Computed values

With transition-state theory on HSE06-D3(BJ)//r2SCAN+rVV10, we obtain for the etch step (*Si)SiBr3 + Br(g) → *Si• + SiBr4(g) (Br• breaking the last Si-Si back bond; once the site has reacted with 2 HBr) on Si(111) with one H on each top Si atom (surface area of 1.15 nm² per cell) (remark: this method missed its lab check on barriers; its electronic state is in doubt; semilocal DFT tends to lower or remove radicals' barriers; the path was followed in a higher electronic state; without the halogen atom's spin-orbit coupling) a log10 of the rate of crossing the barrier in s⁻¹ (from the gas at 1 Torr, per free site, 25 °C) of -4.5, a log10 of the rate of crossing the barrier in s⁻¹ (from the gas at 1 Torr, per free site, 250 °C) of -0.8 and a log10 of the rate of crossing the barrier in s⁻¹ (from the gas at 1 Torr, per free site, 600 °C) of 1.3.
Calculations on the etch step (*O)SiF3 + CH3F(g) → *OCH3 + SiF4(g) (CH3F breaking the last Si-O back bond; once the site has reacted with 2 HF) on a-SiO₂ (4.1 F/nm²) (initial d(Si-F) = 1.56, 1.57, 1.57 Å and d(Si-O) = 1.60 Å at the reacting Si, 1.60 Å bond broken, cell area 1.45 nm²) with transition-state theory on RPBE//r2SCAN+rVV10 (remark: r2SCAN+rVV10 missed its lab check on barriers; one patch of a glass that a learned potential made; one site of one small amorphous model; the surface is metastable, as it has a lower form) yield a log10 of the rate of crossing the barrier in s⁻¹ (from the gas at 1 Torr, per free site, 25 °C) of -57.7, a log10 of the rate of crossing the barrier in s⁻¹ (from the gas at 1 Torr, per free site, 250 °C) of -32.6, a log10 of the rate of crossing the barrier in s⁻¹ (from the gas at 1 Torr, per free site, 600 °C) of -19.0 and a log10 of the rate constant of crossing the barrier in s⁻¹ (from the adsorbed state, 25 °C) of -49.9.
With transition-state theory on rev-vdW-DF2//r2SCAN+rVV10, we obtain for the ligand transfer F* + BI3 → I* + BFI2, which hands I to a top Al atom (originally bonded to 3 O and 3 F) on fluorinated α-Al2O3(0001), with 15.3 F per nm² (1.37 nm² cell) (remark: r2SCAN+rVV10 missed its lab check on barriers; a surface atom is also pulled from its site) a log10 of the rate of crossing the barrier in s⁻¹ (from the gas at 1 Torr, per free site, 150 °C) of -29.1, a log10 of the rate of crossing the barrier in s⁻¹ (from the gas at 1 Torr, per free site, 250 °C) of -23.3, a log10 of the rate of crossing the barrier in s⁻¹ (from the gas at 1 Torr, per free site, 350 °C) of -19.4, a log10 of the rate constant of crossing the barrier in s⁻¹ (from the adsorbed state, 150 °C) of -20.2, a log10 of the rate constant of crossing the barrier in s⁻¹ (from the adsorbed state, 250 °C) of -13.9 and a log10 of the rate constant of crossing the barrier in s⁻¹ (from the adsorbed state, 350 °C) of -9.6.
Calculations on the etch step (*N)(*O)2Si(NH2) + HCl(g) → (*N)(*O)2SiCl + NH3(g) (HCl replacing NH2) on amorphous Si₂N₂O surface with 1.7 NH₂/nm², 3.4 OH/nm² and 3.4 NH/nm² (site: Si, initial bonds: O 1.63 Å, O 1.64 Å, N 1.71 Å, N 1.72 Å, bond broken: 1.71 Å, cell area: 1.18 nm²) with transition-state theory on RPBE//r2SCAN+rVV10 (remark: r2SCAN+rVV10 missed its lab check on barriers; a higher saddle may lie on the way; its edge-sharing tetrahedra may be unusually reactive; one patch of a glass that a learned potential made; one site of one small amorphous model; the saddle covers only a later part of the step; the surface is metastable, as it has a lower form) yield a log10 of the rate of crossing the barrier in s⁻¹ (from the gas at 1 Torr, per free site, 25 °C) of -7.7, a log10 of the rate of crossing the barrier in s⁻¹ (from the gas at 1 Torr, per free site, 250 °C) of -3.5 and a log10 of the rate of crossing the barrier in s⁻¹ (from the gas at 1 Torr, per free site, 600 °C) of -1.3.